Calculated properties

low-density non-crystalline InGaZnO$_{4}$ (mass density 5.53 g/cm³), Ga atom (neighbours O at 1.83, 1.87 and 1.88 Å; H at 1.62 Å; nearest metal Ga at 2.97 Å; 1.62 Å from the defect) at an O vacancy holding one H (charge -1; as H on metal; the missing O was bonded to 1 In, 1 Ga and 2 Zn; nearest metals Ga at 1.9 Å, Zn at 2.0 Å, In at 2.2 Å, Zn at 2.7 Å and Ga at 3.5 Å); LAK on r²SCAN geometries (remark: such values missed their lab check; a learned potential made the glass; it may ionize in a larger cell; metals trap two of the electrons, and in HSE06 such forms are almost never as stable as charge +1); quadrupole coupling C_Q of ⁷¹Ga 26.0 MHz; field-gradient asymmetry η 0.68